DFT results

compound	symmetry	system	functional	remark	result
baddeleyite (zirconium(IV) oxide)	-	[010] axis strained uniaxially by +2%	DFT-PBE	doubtful: it includes the strain energy of another functional's geometry	elastic strain energy 1.795 meV atom⁻¹
ordered In0.5Ga0.5Sb	P3m1	[1-100] axis strained uniaxially by +1.5%	PET-OMAD-S (machine-learned potential)	-	elastic strain energy 1.224 meV atom⁻¹; axial stress under uniaxial loading (tensile positive) 0.832 GPa
cubic perovskite SrNbO3	Pm-3m	+2.4% uniaxial strain along [111], other dimensions held	DFT-PBEsol	-	elastic strain energy 5.593 meV atom⁻¹; axial stress under uniaxial loading (tensile positive) 6.067 GPa
Cd3SeTe2	C2	-1.5% biaxial strain in the (001) plane	PET-OMAD-S (machine-learned potential)	-	elastic strain energy 2.338 meV atom⁻¹; mean biaxial stress (tension positive) -0.869 GPa
ordered AlAs0.25P0.75	P-43m	biaxially strained by +1.5% in the (111) plane, cell otherwise fixed	MACE-MPA-0 (machine-learned potential)	-	elastic strain energy 6.664 meV atom⁻¹; mean biaxial stress (tension positive) 3.239 GPa
Zn7S4Se3	R3m	(0001) plane strained biaxially by -0.75%	PET-OMat-S (machine-learned potential)	-	elastic strain energy 1.003 meV atom⁻¹; mean biaxial stress (tension positive) -1.007 GPa
ordered Ge0.5Si4.5C	Pm	[100] axis strained uniaxially by +1%	PET-OMAD-S (machine-learned potential)	-	elastic strain energy 0.836 meV atom⁻¹; axial stress under uniaxial loading (tensile positive) 1.648 GPa
HgIn2As2Br2	C2	+3.38% shear strain between [001] and [010]	DFT-PBE	-	elastic strain energy 0.971 meV atom⁻¹; shear stress component 0.265 GPa
Ni2CoCrB4	Pm	(001) plane strained biaxially by -0.75%	MACE-MPA-0 (machine-learned potential)	-	elastic strain energy 1.094 meV atom⁻¹; mean biaxial stress (tension positive) -2.936 GPa
Au2CuSn3	C2/m	+1% uniaxial strain along [010]	DFT-PBEsol	doubtful	elastic strain energy 0.110 meV atom⁻¹
Be2Zn2STe3	Cm	+3% biaxial strain in the (001) plane	MACE-MPA-0 (machine-learned potential)	-	elastic strain energy 11.85 meV atom⁻¹; mean biaxial stress (tension positive) 2.611 GPa
rock salt gallium mononitride	-	[111] axis strained uniaxially by +1.6%	DFT (LDA)	-	elastic strain energy 3.787 meV atom⁻¹; axial stress under uniaxial loading (tensile positive) 8.298 GPa
stannite-type CZGeSe	-	(001) plane strained biaxially by +3%	PET-OMAD-S (machine-learned potential)	-	elastic strain energy 8.209 meV atom⁻¹; mean biaxial stress (tension positive) 2.047 GPa
Al9Nb3Ti4	P4/mmm	(001) plane strained biaxially by -3%	PET-OMAD-S (machine-learned potential)	-	elastic strain energy 16.09 meV atom⁻¹; mean biaxial stress (tension positive) -5.582 GPa
alpha-quartz silicon(IV) oxide	-	(0001) plane strained biaxially by -3%	non-SCC DFTB (tight binding)	-	elastic strain energy 5.652 meV atom⁻¹; mean biaxial stress (tension positive) -2.621 GPa
CsCl-type MgAu	-	+3.6% uniaxial deformation along [001], cell otherwise fixed	PET-OMat-S (machine-learned potential)	-	elastic strain energy 7.071 meV atom⁻¹; axial stress under uniaxial loading (tensile positive) 3.358 GPa
ε-cobalt monosilicide	-	biaxially strained by +1% in the (001) plane, cell otherwise fixed	DFT-PBEsol	-	elastic strain energy 3.398 meV atom⁻¹; mean biaxial stress (tension positive) 5.323 GPa
BN	-	sheet, +2.4% uniaxial strain along a shortest lattice vector	DFT-PBE	-	elastic strain energy 12.87 meV atom⁻¹; σ2D (uniaxial, tensile positive) 6.243 N/m
PdSn	Pnma	-1% biaxial strain in the (100) plane	DFT (r2SCAN)	doubtful	elastic strain energy 1.280 meV atom⁻¹
ordered In0.75Ga0.25Se0.5S0.5	R3m	biaxially strained by +3% in the (0001) plane, cell otherwise fixed	MACE-MPA-0+D3(BJ) (machine-learned potential)	-	elastic strain energy 15.21 meV atom⁻¹; mean biaxial stress (tension positive) 2.794 GPa
ordered W0.25Mo0.75S2	P-6m2	(0001) plane strained biaxially by +2%	PET-OMat-S+D3(BJ) (machine-learned potential)	-	elastic strain energy 11.30 meV atom⁻¹; mean biaxial stress (tension positive) 5.045 GPa
Ni2EuGe2	I4/mmm	[110] axis strained uniaxially by -0.5%	SevenNet-l3i5 (machine-learned potential)	-	elastic strain energy 0.094 meV atom⁻¹; axial stress under uniaxial loading (tensile positive) -0.355 GPa
TiMoN2	P-6	+2% uniaxial strain along [11-20]	PET-OMat-S (machine-learned potential)	-	elastic strain energy 4.012 meV atom⁻¹; axial stress under uniaxial loading (tensile positive) 6.111 GPa
Ag2CuAl	P3m1	+0.8% uniaxial strain along [11-20]	PET-MAD-S 1.6 (machine-learned potential)	-	elastic strain energy 0.319 meV atom⁻¹; axial stress under uniaxial loading (tensile positive) 0.796 GPa
6H-carborundum	-	biaxially strained by +2.4% in the (11-20) plane, cell otherwise fixed	EDIP (force field)	-	elastic strain energy 20.48 meV atom⁻¹; mean biaxial stress (tension positive) 12.83 GPa
cuprite red copper oxide	-	+4.5% uniaxial deformation along [110], cell otherwise fixed	rigid-ion Morse (force field)	-	elastic strain energy 10.23 meV atom⁻¹; axial stress under uniaxial loading (tensile positive) 5.494 GPa
SnGeBi2Te5	R3m	(0001) plane strained biaxially by +1.2%	rev-vdW-DF2	-	elastic strain energy 1.791 meV atom⁻¹; mean biaxial stress (tension positive) 0.744 GPa
CuCo5	P-3m1	(0001) plane strained biaxially by -1.6%	MACE-MPA-0 (machine-learned potential)	-	elastic strain energy 8.008 meV atom⁻¹; mean biaxial stress (tension positive) -7.590 GPa
ordered Mg0.5Zn0.5WO4	P2	(001) plane strained biaxially by +1%	MACE-MPA-0 (machine-learned potential)	-	elastic strain energy 1.561 meV atom⁻¹; mean biaxial stress (tension positive) 2.071 GPa
Tl2ClI	Amm2	-2.4% biaxial strain in the (001) plane	optB88-vdW	-	elastic strain energy 7.245 meV atom⁻¹; mean biaxial stress (tension positive) -1.407 GPa
Zn3BeS4	P3m1	(11-20) plane strained biaxially by -1%	PET-OMat-S (machine-learned potential)	-	elastic strain energy 1.735 meV atom⁻¹; mean biaxial stress (tension positive) -1.487 GPa
CsRbCd2F6	Fm-3m	+1% uniaxial strain along [111]	DFT-PBE	-	elastic strain energy 0.222 meV atom⁻¹; axial stress under uniaxial loading (tensile positive) 0.503 GPa